Computed values

homogeneous gas reaction in which Mo(CH₂CHCHCH₂)₂ oxidatively adds H₂ to afford MoH₂(CH₂CHCHCH₂)₂ by PW6B95-D3(BJ)//ωB97X-D3(BJ) (remark: the same calculation in ωB97M-V missed its lab check on activation energies; a lower saddle may exist) → enthalpy change from the isolated reactants to the transition state of step 1 of 2 on the S = 1 surface at 298 K -1.5 kJ mol⁻¹
gas-phase silylation Pt(CH3)3Cp + SiH4 → Pt(SiH3)(CH3)2Cp + CH4 by PW6B95-D3(BJ)//ωB97X-D3(BJ) (remark: not checked against measurements; part of the path wasn't followed, so the barrier may be higher; a lower saddle may exist; one step's saddle wasn't found in DFT) → 298 K enthalpy of the transition structure for elementary step 1 of 2 on the singlet PES relative to infinitely separated reactants 137.6 kJ mol⁻¹
homogeneous gas reaction in which RuCl₂(CO)₂ oxidatively adds CH₄ to afford RuH(CH₃)Cl₂(CO)₂ by PW6B95-D3(BJ)//ωB97X-D3(BJ) (remark: the same calculation in ωB97M-V missed its lab check on activation energies; a lower saddle may exist) → 298 K enthalpy of the transition structure for elementary step 1 of 2 on the singlet PES relative to infinitely separated reactants 14.1 kJ mol⁻¹
gas-phase ligand-exchange reaction NbI₅ + Al(C₂H₅)₃ → Nb(C₂H₅)I₄ + Al(C₂H₅)₂I by PBE0-D3(BJ)//ωB97X-D3(BJ) (remark: not checked against measurements; one step's saddle wasn't found in DFT) → 298 K enthalpy of the transition structure for elementary step 1 of 2 on the singlet PES relative to infinitely separated reactants -30.1 kJ mol⁻¹
the gas-phase ligand exchange NiH(tmeda)Cl + AlH3 → NiH2(tmeda) + AlH2Cl, tmeda: tetramethylethylenediamine by ωB97M-V//ωB97X-D3(BJ) (remark: not checked against measurements; a ground state's spin is unsure) → 298 K enthalpy of the transition structure for elementary step 2 of 2 on the singlet PES relative to infinitely separated reactants -135.9 kJ mol⁻¹
gas-phase protolysis Pt(CH3)2CpCl + HCl → Pt(CH3)CpCl2 + CH4 by ωB97M-V//ωB97X-D3(BJ) (remark: this method missed its lab check on activation energies) → 298 K enthalpy of the transition structure for elementary step 1 of 2 on the singlet PES relative to infinitely separated reactants 131.3 kJ mol⁻¹
homogeneous gas reaction in which Rh(CH₂CHCH₂)(CO)₂ oxidatively adds PH₃ to afford RhH(CH₂CHCH₂)(PH₂)(CO)₂ by r²SCAN-D4//ωB97X-D3(BJ) (remark: the same calculation in ωB97M-V missed its lab check on activation energies; part of the path wasn't followed, so the barrier may be higher) → singlet TS enthalpy at 298 K with respect to the isolated reactants 29.2 kJ mol⁻¹
gas-phase ligand exchange Rh(acac)(cod) + AlCl3 → Rh(cod)Cl + Al(acac)Cl2, acac: acetylacetonate, cod: 1,5-cyclooctadiene by PBE0-D3(BJ)//ωB97X-D3(BJ) (remark: not checked against measurements; a lower saddle may exist; a far lower saddle may exist) → 298 K enthalpy of the transition structure for elementary step 2 of 2 on the singlet PES relative to infinitely separated reactants -146.9 kJ mol⁻¹
vapor-phase GeH₂ insertion into a bond of RhCl₃ producing Rh(GeH₂Cl)Cl₂ by r²SCAN-D4//ωB97X-D3(BJ) (remark: the same calculation in ωB97M-V missed its lab check on activation energies; a ground state's spin is unsure) → 298 K enthalpy of the transition structure for elementary step 2 of 2 on the singlet PES relative to infinitely separated reactants -318.0 kJ mol⁻¹
gas-phase ligand-exchange reaction RuHCl₃ + BH₃ → RuH₂Cl₂ + BH₂Cl by CCSD(T)//ωB97X-D3(BJ) (remark: not checked against measurements; a ground state's spin is unsure; one step's saddle wasn't found in DFT; its basis overbinds saddles with such heavy atoms, so the barrier is probably too low) → enthalpy change from the isolated reactants to the transition state of step 2 of 2 on the S = 1 surface at 298 K -89.4 kJ mol⁻¹
gas-phase protolysis Ti(N(CH3)2)3Cp + HCOOH → Ti(N(CH3)2)2(HCOO)Cp + HN(CH3)2 by r²SCAN-D4//ωB97X-D3(BJ) (remark: the same calculation in ωB97M-V missed its lab check on activation energies; a lower saddle may exist) → 298 K enthalpy of the transition structure for elementary step 2 of 2 on the singlet PES relative to infinitely separated reactants -56.4 kJ mol⁻¹
gas-phase ligand-exchange reaction SiH₂I₂ + In(CH₃)₃ → SiHI₂CH₃ + InH(CH₃)₂ by PBE0-D3(BJ)//ωB97X-D3(BJ) (remark: not checked against measurements; part of the path wasn't followed, so the barrier may be higher) → singlet TS enthalpy at 298 K with respect to the isolated reactants 61.0 kJ mol⁻¹
gas-phase ligand-exchange reaction ScBr₃ + SiH₂Cl₂ → ScHBr₂ + SiHBrCl₂ by PBE0-D3(BJ)//ωB97X-D3(BJ) (remark: not checked against measurements) → 298 K enthalpy of the transition structure for elementary step 1 of 2 on the singlet PES relative to infinitely separated reactants 32.5 kJ mol⁻¹
the gas-phase ligand exchange HfCl4 + BBr3 → HfBrCl3 + BBr2Cl by CCSD(T)//ωB97X-D3(BJ) (remark: not checked against measurements; its basis overbinds saddles with such heavy atoms, so the barrier is probably too low) → 298 K enthalpy of the transition structure for elementary step 1 of 2 on the singlet PES relative to infinitely separated reactants 7.8 kJ mol⁻¹
gas-phase proton-transfer reaction PtF₆ + CH₃SH → Pt(CH₃S)F₅ + HF by PBE0-D3(BJ)//ωB97X-D3(BJ) (remark: the same calculation in ωB97M-V missed its lab check on activation energies; one step's saddle wasn't found in DFT; strong spin-orbit coupling is left out) → enthalpy change from the isolated reactants to the transition state of step 2 of 2 on the S = 1 surface at 298 K -172.4 kJ mol⁻¹
the gas-phase ligand exchange WCl6 + Al(N(CH3)2)3 → W(N(CH3)2)Cl5 + Al(N(CH3)2)2Cl by PW6B95-D3(BJ)//ωB97X-D3(BJ) (ωB97X-V for some structures) (remark: not checked against measurements) → 298 K enthalpy of the transition structure for elementary step 1 of 2 on the singlet PES relative to infinitely separated reactants -9.7 kJ mol⁻¹